DFT results

1. P21/c monoclinic phase of HfO<sub>2</sub> with La dopants on 12.5% of cation sites and W co-dopants on 6.25%, stress-free, one quasi-random Hf26La4W2O64 cell: HSE06 on r2SCAN+rVV10 geometries (remark: not checked against measurements; the monoclinic phase is strongly distorted) theoretical energy gap (counting any defect levels) 4.1 eV
2. polar orthorhombic (Pca21) ZrO2 with Ce on 18.8% of the cation sites, stress-free, one quasi-random Zr26Ce6O64 cell, uniform polarization reversal with the polar and spacer layers swapping roles: HSE06 on r2SCAN+rVV10 geometries theoretical energy gap (at the transition state) 4.0 eV
3. wz-AlN:Zn,Hf with 8.33% Zn and 8.33% Hf as percentages of all cation sites, (0001) film at +2% biaxial strain, one quasi-random Al40Zn4Hf4N48 cell: HSE06 on r2SCAN+rVV10 geometries (remark: this method missed its lab check) theoretical energy gap (counting any defect levels) 3.7 eV
4. polar o-HfO<sub>2</sub> with 6.25% of the cations replaced by Si, clamped to the polar phase's (001) plane at -3% biaxial strain, in its own lowest orientation, one quasi-random Hf30Si2O64 cell: r2SCAN (remark: not checked against measurements) theoretical energy gap (counting any defect levels) 4.9 eV
5. Co-substituted polar orthorhombic HfO<sub>2</sub> with Co on 3.12% of cation sites and 1.56% of the O sites vacant to compensate it, stress-free, one quasi-random Hf31CoO63 cell, uniform polarization reversal with oxygen crossing the cation planes, through Pbcm: HSE06 on r2SCAN+rVV10 geometries theoretical energy gap (at the transition state) 4.1 eV
6. wz-GaN:Zn,Nb with 25% Zn and 12.5% Nb as percentages of all cation sites, stress-free, one quasi-random Ga30Zn12Nb6N48 cell: HSE06 (remark: this method missed its lab check) theoretical energy gap (counting any defect levels) 2.1 eV
7. SrTiO<sub>3</sub> (perovskite, 4 f.u. cell, 1 La in place of Sr, 1 Al in place of Ti), lowest arrangement found, (001) film clamped to the lattice of SrRuO3, space group P1: LDA (remark: not checked against measurements; for one orientation of the dopants) theoretical energy gap 2.0 eV
8. few-layer WS<sub>2</sub> (5 layers, AbA BcB AbA BaB AbA stacking order), sites lettered from the bottom, anions in capitals: HSE06 on r2SCAN+rVV10 geometries (remark: not checked against measurements) theoretical energy gap 1.7 eV
9. B1-phase Al<sub>0.67</sub>Sc<sub>0.33</sub>N with Ge occupying 12.5% of the cation sites and 4.17% of the cation sites vacant for charge compensation, stress-free, one quasi-random Al24Sc16Ge6N48 cell: PBEsol (remark: the same calculation in HSE06 missed its lab check) theoretical energy gap (counting any defect levels) 1.3 eV
10. tetragonal (P42/nmc) HfO2 with Ti on 6.25% of the cation sites, clamped to the polar phase's (111) plane at -2% biaxial strain, in its own lowest orientation, one quasi-random Hf30Ti2O64 cell: r2SCAN (remark: not checked against measurements; the tetragonal cell is distorted, and is tetragonal only on average) theoretical energy gap (counting any defect levels) 3.8 eV
11. CaTiO<sub>3</sub> (perovskite, 8 f.u. cell, 4 La in place of Ca, 4 Al in place of Ti), one quasi-random cell, stress-free, space group P1: HSE06 on r2SCAN+rVV10 geometries (remark: not checked against measurements) theoretical energy gap 4.0 eV
12. layered hexagonal (held flat) Al0.67Sc0.33N with compensating vacancies on 2.08% of the cation sites and compensating vacancies on 2.08% of the N sites, stress-free, one quasi-random Al31Sc16N47 cell: r2SCAN (remark: the same calculation in HSE06 missed its lab check) theoretical energy gap (counting any defect levels) 1.4 eV